We ran r2SCAN+rVV10 on the reaction HfCl4 → HfCl3* + Cl* at a full inhibitor layer of 1-octanethiol (bound by OctSH → C8H17S* + ½ H2; 5.7 per nm²), less one molecule per cell, on bare Ru(0001) (1.57 nm² cell) (remark: not checked against measurements; the reference layer relaxed to a lower form; the top may be a constrained point on the way into the layer) and found that its apparent barrier (transition state vs. separated reactants) is 0.99 eV and its E_TS(inhibited) − E_TS(uninhibited), each at its best site is 3.81 eV.

We ran r2SCAN+rVV10 on the reaction Hf(NMe2)4 → Hf(NMe2)3* + NMe2* (Hf(NMe2)4 = tetrakis(dimethylamido)hafnium) at a full inhibitor layer of (tert-butyl)(dimethylamino)dimethylsilane (bound by SiMe2(tBu)(NMe2) → SiC8H20N* + ½ H2; 2.0 per nm²) on clean W(110) (simulation cell cross-section 1.48 nm²) (remark: not checked against measurements; a higher saddle may lie on the way; the inhibitors move aside, over an unknown barrier) and found that its apparent barrier (transition state vs. separated reactants) is 2.44 eV, its activation barrier from the adsorbed state is 3.19 eV and its E_TS(inhibited) − E_TS(uninhibited), each at its best site is 6.03 eV.

We ran rev-vdW-DF2//r2SCAN+rVV10 on the reaction InCp → In* + C5H5* (InCp = (cyclopentadienyl)indium) at a full inhibitor layer of (dimethylamino)trimethylsilane (bound by SiMe3(NMe2) → SiC5H14N* + ½ H2; 2.0 per nm²), less one molecule per cell, on clean Mo(110) (simulation cell cross-section 1.54 nm²) (remark: not checked against measurements) and found that its apparent barrier (transition state vs. separated reactants) is -1.85 eV, its activation barrier from the adsorbed state is 0.23 eV, its E_TS(inhibited) − E_TS(uninhibited), each at its best site is 0.45 eV and its final-state energy with products adsorbed, relative to reactants at infinite separation is -2.68 eV.

We ran r2SCAN+rVV10 on the reaction [C2H3O2]* + HfCp2Me2 → Me* + [C2H3O2]Hf(C5H5)2Me* (HfCp2Me2 = bis(cyclopentadienyl)dimethylhafnium) at a full inhibitor layer of acetic acid (bound by AcOH → C2H3O2* + ½ H2; 6.7 per nm²) on clean Cu(111) (simulation cell cross-section 1.48 nm²) (remark: not checked against measurements) and found that its apparent barrier (transition state vs. separated reactants) is 1.40 eV and its activation barrier from the adsorbed state is 1.86 eV.

When the reaction HfCl4 → HfCl3* + Cl* at a full inhibitor layer of benzoic acid (bound by PhCOOH + OH* → C7H5O2* + H2O; 5.0 per nm²), less one molecule per cell, on a-HfO₂ (6.7 OH/nm²) (simulation cell cross-section 1.19 nm²) is calculated with rev-vdW-DF2//r2SCAN+rVV10 (remark: not checked against measurements; one patch of a glass that a learned potential made; the top may be a constrained point on the way into the layer), the apparent barrier (transition state vs. separated reactants) is 0.54 eV and the E_TS(inhibited) − E_TS(uninhibited), each at its best site is 2.30 eV.

We ran optB88-vdW//r2SCAN+rVV10 on the reaction O-H* + MoCl5 → O-MoCl4* + HCl at a full inhibitor layer of butanethiol (bound by BuSH + OH* → C4H9S* + H2O; 5.8 per nm²) on hydroxylated (0001) surface of hexagonal La₂O₃ with 10.0 OH groups per nm² (simulation cell cross-section 1.20 nm²) (remark: not checked against measurements; from a constrained structure, not a true saddle; the slab has a lower form; the surface has many forms, and lower ones may exist) and found that its apparent barrier (transition state vs. separated reactants) is 4.17 eV, its activation barrier from the adsorbed state is 4.83 eV and its E_TS(inhibited) − E_TS(uninhibited), each at its best site is 7.65 eV.

We ran r2SCAN+rVV10 on the reaction Mo(MeCp)(CO)2(NO) → Mo(MeCp)(CO)(NO)* + CO (Mo(MeCp)(CO)2(NO) = dicarbonyl(methylcyclopentadienyl)(nitrosyl)molybdenum) at a full inhibitor layer of acetic acid (bound by AcOH + OH* → C2H3O2* + H2O; 3.4 per nm²), less one molecule per cell, on a-SiO₂ (4.1 OH/nm²) (simulation cell cross-section 1.45 nm²) (remark: not checked against measurements; an unconfirmed saddle; one patch of a glass that a learned potential made; the slab has a lower form) and found that its apparent barrier (transition state vs. separated reactants) is 1.11 eV, its activation barrier from the adsorbed state is 1.89 eV and its E_TS(inhibited) − E_TS(uninhibited), each at its best site is 0.31 eV.

We ran rev-vdW-DF2//r2SCAN+rVV10 on the reaction Ru(PhEt)* + H2 → RuH(PhEt·H)* on amorphous Si3N4 with 4.3 NH2 and 4.3 NH per nm², carrying the product of Ru(PhEt)(Et-chd) → Ru(PhEt)* + Et-chd (simulation cell cross-section 1.16 nm²) (remark: not checked against measurements; a lower path may exist; a spin crossing wasn't calculated; its edge-sharing tetrahedra may be unusually reactive; its electronic state is in doubt; one patch of a glass that a learned potential made; the precursor's own reaction is doubtful; the reference surface relaxed to a lower form; the slab has a lower form; the surface rearranged as it relaxed) and found that its apparent barrier (transition state vs. separated reactants) is 0.43 eV and its maximum activation energy from any minimum along the reaction path is 1.71 eV.

We ran r2SCAN+rVV10 on the reaction O-H* + WOCl4 → O-WOCl3* + HCl at a full inhibitor layer of aniline (bound by aniline + OH* → C6H6N* + H2O; 4.5 per nm²) on a-Al₂O₃ (7.2 OH/nm²) (simulation cell cross-section 1.11 nm²) (remark: not checked against measurements; from a constrained structure, not a true saddle; its electronic state is in doubt; one patch of a glass that a learned potential made; the slab has a lower form) and found that its apparent barrier (transition state vs. separated reactants) is 3.51 eV, its activation barrier from the adsorbed state is 4.03 eV and its E_TS(inhibited) − E_TS(uninhibited), each at its best site is 4.89 eV.

We ran r2SCAN+rVV10 on the reaction MoOCl4 → MoCl4* + O* on Si(100)-2×1 fully covered by H–Si–Si–NH₂ dimers with the same orientation along the row (simulation cell cross-section 1.18 nm²) (remark: this method missed its lab check on barriers) and found that its apparent barrier (transition state vs. separated reactants) is -0.57 eV.

We ran rev-vdW-DF2//r2SCAN+rVV10 on the reaction Ru(tmm)(CO)3 → Ru(tmm)(CO)2* + CO (Ru(tmm)(CO)3 = tricarbonyl(trimethylenemethane)ruthenium) at a full inhibitor layer of 3-hexyne (bound by hexyne + H* → C6H11*; 2.8 per nm²) on OH-terminated wz-CoO(0001), 5.7 bridge-bonded OH per nm², a model for cobalt's native oxide (simulation cell cross-section 1.40 nm²) (remark: not checked against measurements; from a constrained structure, not a true saddle; this method nearly closes the oxide's gap) and found that its apparent barrier (transition state vs. separated reactants) is 3.91 eV, its activation barrier from the adsorbed state is 4.22 eV and its E_TS(inhibited) − E_TS(uninhibited), each at its best site is 3.00 eV.

When the reaction Ru(acac)2(CO)2 → Ru(acac)(CO)2* + acac* (Ru(acac)2(CO)2 = bis(acetylacetonato)dicarbonylruthenium) on clean Pt(111) (simulation cell cross-section 1.67 nm²) is calculated with optB88-vdW//r2SCAN+rVV10 (remark: r2SCAN+rVV10 missed its lab check on barriers; a higher saddle may lie on the way; its electronic state is in doubt; the saddle may be that of another motion), the apparent barrier (transition state vs. separated reactants) is -1.31 eV.

We ran optB88-vdW//r2SCAN+rVV10 on the reaction Ru(tmm)(CO)3 → Ru(tmm)(CO)2* + CO* (Ru(tmm)(CO)3 = tricarbonyl(trimethylenemethane)ruthenium) at a full inhibitor layer of iodoethane (bound by EtI → C2H5* + I*; 1.7 per nm²), less one molecule per cell, on bare TiN(100) (1.78 nm² cell) (remark: not checked against measurements; an unconfirmed saddle; its electronic state is in doubt) and found that its apparent barrier (transition state vs. separated reactants) is -0.46 eV, its activation barrier from the adsorbed state is 0.68 eV and its E_TS(inhibited) − E_TS(uninhibited), each at its best site is 0.11 eV.

We ran rev-vdW-DF2//r2SCAN+rVV10 on the reaction O-[C3H9Si]* + MoCl5 → O-MoCl4* + [C3H9Si]Cl at a full inhibitor layer of (dimethylamino)trimethylsilane (bound by SiMe3(NMe2) + H* → SiC3H9* + C2H7N; 2.3 per nm²), less one molecule per cell, on hydroxylated rutile SnO₂(110) carrying 4.7 terminal OH per nm² and 4.7 bridging OH per nm² (simulation cell cross-section 1.29 nm²) (remark: not checked against measurements; a higher saddle may lie on the way; an unconfirmed saddle; sensitive to the slab's thickness) and found that its apparent barrier (transition state vs. separated reactants) is 2.52 eV and its activation barrier from the adsorbed state is 3.65 eV.